Computed values

AgSrZn3 (space group Cmcm, no. 63); r²SCAN; Ag 4d PDOS per atom integrated over occupied states 9.9; Ag 4d-band center vs. E_F (occupied states) -5.07 eV; Zn 3d PDOS per atom integrated over occupied states 10; Zn 3d-band center vs. E_F (occupied states) -7.43 eV
Ti2TaW2Mo4 (space group C2/m); r²SCAN; unscreened Drude ħω_p 5.85 eV; smallest principal value of unscreened ħω_p 4.97 eV; lowest bulk plasmon energy 11.02 eV; −ε_1/ε_2 at 633 nm 0.02; solar absorptance at zero transmittance 36 %; T_vis of a 10 nm film 17 %